Computed values

CuAlSSe [No. 9] by TM → calculated max. energy gap near EF 1.571 eV, calculated HOMO-LUMO energy gap ΔEHL 1.571 eV
KLaTi2O6 [C2/m], S substituting for O (4-fold site), 1 in 18 by GGA-PBEsol → calculated max. energy gap near EF 2.992 eV, calculated HOMO-LUMO energy gap ΔEHL 2.992 eV
FrAgS [No. 63] by GGA-PBEsol → calculated max. energy gap near EF 1.621 eV, calculated HOMO-LUMO energy gap ΔEHL 1.621 eV
CaV2O5 [P21/m], Li substituting for Ca, 1 in 4 by HSE (remark: doubtful) → calculated max. energy gap near EF 2.252 eV, total spin magnetic moment of the cell 0.000 μ_B, largest on-site spin moment 0.686 μ_B
In₂Al₂P₃As [No. 160], As-site Si (Si_{As}) (next to 3 Al and 1 In), site fraction 1/6 by HSE → calculated max. energy gap near EF 1.601 eV, calculated HOMO-LUMO energy gap ΔEHL 0.000 eV
NaK2BP2 [C2/m], Rb atom occupying a K lattice site (6-fold site), 1/12 substitution by HSE → calculated max. energy gap near EF 2.453 eV, calculated HOMO-LUMO energy gap ΔEHL 2.453 eV
K₂H₆SnO₆ [No. 148] by HSE → calculated max. energy gap near EF 5.708 eV, calculated HOMO-LUMO energy gap ΔEHL 5.708 eV
ZrVI6 [P-31m], Se substituting for I, 1 in 18 by B1WC (remark: not the ground state) → calculated max. energy gap near EF 1.458 eV, calculated HOMO-LUMO energy gap ΔEHL 1.458 eV, total spin magnetic moment of the cell 8 μ_B, largest on-site spin moment 2.537 μ_B
CuFeCl3Br [P1], Mn substituting for Fe, 1 in 4 by TPSSh → calculated max. energy gap near EF 0.748 eV, total spin magnetic moment of the cell 1 μ_B, largest on-site spin moment 4.223 μ_B
ScCrS₃ [No. 148] by HSE → calculated max. energy gap near EF 1.732 eV, calculated HOMO-LUMO energy gap ΔEHL 1.732 eV, largest on-site spin moment 3.028 μ_B
CuRhSiS₄ [No. 74] by HSE → calculated max. energy gap near EF 1.816 eV, calculated HOMO-LUMO energy gap ΔEHL 1.816 eV
Ca₅P₃H [No. 193], neutral native Ca interstitial (Caᵢ), 36-atom supercell by BLYP (remark: doubtful) → calculated max. energy gap near EF 0.810 eV